DFT (LDA) gives Pb2ZrO6 [P-3m1] a calculated energy gap of 0.17 eV.